Crystal, Symmetry, System, Functional, "Distance from the Re atom to its nearest neighbour, N (charge -2) [Å]", Displacement of the Re atom from the lattice site (charge -2) [Å]
Al7GaN8, #8, "Re dopant on an Al site, chemically ordered alloy, 4b site, 4 N neighbors, mean bond length 1.89 Å", DD-RSH-CAM, 1.77, 0.62